DFT results

Within harmonic phonons in HSE06 (with PBEsol+U's Born charges), Ge₂VO₆ [P4₂/mnm] (element: V) is found to have an rms vibrational amplitude of vanadium along a single axis at 0 K with the HSE06 hybrid functional of 0.0352 Å and an rms vibrational amplitude of vanadium along a single axis at 298 K with the HSE06 hybrid functional of 0.053 Å.